Crystal, Theory, Ti-N separation at the saddle point for the dissociating bond [angstrom], "Absolute value of the transition-state imaginary frequency, frozen slab [cm-1]", net Bader charge of the adsorbate at the transition state [e], Zero-point vibrational energy correction to the forward reaction barrier [eV]
reaction Ti(N(CH3)2)Cp(NH)* → Ti(N(CH3)2)(Cp)* + NH* on N/Ti-terminated TiN(100), rev-vdW-DF2, 3.55, 100, -0.70, -0.07